DFT results

Hf2Pd5Au (P4/mmm); DFT-r2SCAN; formation energy -0.71 eV per atom
orthorhombic ZnNi2La2 (001) surface (Immm, orthorhombic), no spin; DFT-r2SCAN; surface energy 0.94 J/m²